According to DFT-r2SCAN, Ni₂ZnGe(111) surface [No. 225] (top layer Ni, then Ge) has a WF of 4.42 eV.
According to r2SCAN+rVV10, La₃Au₃Bi₄(211) surface [No. 220] (top layer Bi, then La, from the bulk band edges) has a CBM depth below vacuum of 3.55 eV.
At the DFT-r2SCAN level, Sc₃RuRh₂Ge₃(010) surface [No. 38] (top layer Sc, then Ge) shows a displacement of surface scandium atoms away from the middle of the slab of -0.16 Å.
At the DFT-r2SCAN level, Co₃CdN(100) surface [No. 221] (top layer CoCd, then Co₂N) shows a WF of 4.73 eV.
According to DFT-r2SCAN, B2 NiGa(110) surface [No. 221] (top layer NiGa, then NiGa) has a surface energy γ of 1.22 J/m².
At the r2SCAN with HSE06 band edges level, a Eu dopant on a Ga site in Ga₃Al₂P₃S₃ [No. 25] (2h site at (0.5, 0.17, 0.49)) shows a number of unpaired electrons in the 0 charge state of 6 and a number of unpaired electrons in the -1 charge state of 7.
At the r2SCAN+rVV10 level, Ag(AsF₆)₂(100) surface [No. 2] (top layer F, then 2 F) shows a mean of the two principal surface stresses (tension positive) of 0.2 N/m.
According to DFT-r2SCAN, Sr₂Ru₃O₈ [No. 12] has a magnetic moment per atom of 0.00 μB/atom.